## Ta6V7 (space group R-3m, rhombohedral)
hybrid DFT (HSE06) results
D(E) averaged from about 0.4 eV below to about 0.4 eV above E_F: 0.709 states/eV per atom